Calculations on Rb4Pb3P4S15 [P1] with DFT-PBEsol yield a ρ of 3.65 g/cc.
With DFT-r2SCAN, we obtain for Al2Si2O7 [P-1] a magnetic moment of 0.00 μ_B/atom.
Calculations on triclinic HgB$_2$S$_4$ [#2] with r2SCAN+rVV10 yield a mean atomic volume of 21.7 Å3/atom.
Calculations on Cr2O5·H2O [P1] with DFT-r2SCAN yield a mean atomic volume of 11.1 Å3/atom.
With DFT-PBE, we obtain for tetragonal Bi$_3$Ca$_4$Cs [#123] a mean atomic volume of 44.3 Å3/atom.
With rev-vdW-DF2, we obtain for orthorhombic KH$_2$SeI [#51] a magnetic moment of 0.00 μ_B/atom.
With r2SCAN+rVV10, we obtain for LuAcS3 [Cmcm] a mass of sulfur liberated in step 1 relative to initial sample mass of 6.4 %.
Calculations on monoclinic NiDy2KO5 [C2/m, No. 12] with DFT-r2SCAN yield a ρ of 7.15 g/cc, an energy relative to the most stable decomposition products of 27 meV atom⁻¹ and an electronic density of states at the Fermi level N(E$_F$) of 0.05 per eV per atom.
With DFT-r2SCAN, we obtain for orthorhombic Mn$_2$LiTeO$_6$ [#34] an E$_f$ of -1.75 eV per atom.
With r2SCAN+rVV10, we obtain for orthorhombic CoTe2 [Pnnm] an E$_f$ of -0.19 eV per atom. When it is measured, the formation enthalpy is -19.5 kcal/mol (measured at 603-723 K, corrected to 298 K with estimated heat capacity change, emf cell).
With DFT-r2SCAN, we obtain for Zn3H2Cl4 [Fdd2] a ρ of 2.56 g/cc and an E$_{coh}$ of 2.48 eV per atom.
With the free ion's multiplets, we obtain for tetragonal YbPO$_4$ [#88] a theoretical free-ion effective moment per f ion at 300 K of 4.5 μB.